DFT results

crystal; symmetry; method; remark; energy relative to the Pmmm structure [meV/atom]
KAgO2; C2/m; CAM-B3LYP; doubtful: it includes the strain energy of another functional's geometry; -4.00